Computed values

LiFeP in P4/nmm
functional: DFT-r2SCAN
remark: doubtful: it includes the strain energy of another functional's geometry
E_form: -0.56 eV/atom

BaSr2Ti3O9 in P-3m1
functional: DFT (LDA)
conduction-band effective mass: 0.53 mₑ

Ga2SbBi in R3m, Te at the Bi position, dopant: Te, 25%
functional: DFT-r2SCAN
D(E) averaged from about 0.4 eV below to about 0.4 eV above EF: 0.182 states/eV per atom

SnSi2CGe2 in P3m1, P at the C position, 1 of 4 replaced
functional: r2SCAN+D3(BJ)
remark: doubtful: it includes the strain energy of another functional's geometry
substitution energy: -1.06 eV